DFT results

MACE-MPA-0 (machine-learned potential) predicts that BaAgBiS3 (barium silver bismuth sulfide) in P21/m, no. 11 has an atomic volume of 27.2 A^3/atom. r²SCAN predicts that SnGe4Si7 in P3m1, no. 156 has an atomic volume of 22.0 A^3/atom. PBEsol predicts that the Pt-Pd-In compound Pt3Pd2In in Fddd, no. 70 (biaxially strained by -2% in the (001) plane) has an atomic volume of 15.2 A^3/atom. r²SCAN predicts that the Pt-Ag-Cu compound Pt2AgCu2 in I4mm, no. 107 has an atomic volume of 14.1 A^3/atom.